With GGA-PBEsol, we obtain for ScCo4Zn (space group F-43m, No. 216) (+4.5% uniaxial strain along [111], other dimensions held) a magnetic moment per atom of 0.78 μB/atom. Calculations on TiPtRhZn (space group I-4m2, No. 119) with r2SCAN meta-GGA yield an electronic DOS in a window of about ±0.2 eV centered on the Fermi energy of 0.329 states/eV per atom, an average vF of 6.130 10⁵ m/s, a polarization-averaged intraband plasma energy of 4.905 eV, an unscreened plasma frequency along c of 7.695 eV, a direction-averaged ρλ of 13.40 10⁻¹⁶ Ω m² and a c-axis resistivity scaling figure of merit (ρ0λ) of 5.547 10⁻¹⁶ Ω m². Calculations on Re4S4TeSe3 (space group R3m, No. 160) with HSE06 hybrid DFT yield an E_f of -0.54 eV/atom. With MS2, we obtain for Al3N2As (space group P3m1) an electronic DOS in a window of about ±0.2 eV centered on the Fermi energy of 0.169 states/eV per atom. With GGA-PBEsol, we obtain for NbPdAl (space group P63/mmc, No. 194) (on the lattice of NbPdGa) an electronic DOS in a window of about ±0.2 eV centered on the Fermi energy of 0.670 states/eV per atom, a polarization-averaged intraband plasma energy of 4.918 eV, a ħω_p,ab of 3.532 eV, an unscreened plasma frequency along c of 6.899 eV, a direction-averaged ρλ of 9.792 10⁻¹⁶ Ω m² and a ρλ perpendicular to the c-axis of 16.87 10⁻¹⁶ Ω m². With r2SCAN meta-GGA, we obtain for MgCuF4 (space group P21/c) (on the lattice of MgAgF4) a lowest zone-center optical phonon frequency (negative if imaginary) of 93.97 1/cm. With MS-PBEl, we obtain for CrCoPt2 (space group P4/mmm, No. 123) an electronic DOS in a window of about ±0.2 eV centered on the Fermi energy of 0.876 states/eV per atom, an average vF of 3.406 10⁵ m/s, a near-EF spin polarization of 31.84 % and a maximum local spin moment of 2.681 μ_B. Calculations on CaAg2In (space group Fm-3m, No. 225) (at 4.5 GPa) with r2SCAN-L yield a cell volume per atom of 20.4 Å³ per atom. With HISS, we obtain for Zn4SeTe3 (space group P4/mmm, No. 123) a lowest zone-center optical phonon frequency (negative if imaginary) of -102.8 1/cm. Calculations on ZrRu4Si3 (space group P4/mmm) with GGA-PBEsol yield a cell volume per atom of 13.4 Å³ per atom. With HSE12+SOC, we obtain for LuTi2Ga4 (space group I4/mmm) (+2.4% uniaxial strain along [001]) a theoretical bandgap energy of 0.00 eV. With vdW-DF, we obtain for PtCu (space group P4mm) an electronic DOS in a window of about ±0.2 eV centered on the Fermi energy of 0.849 states/eV per atom.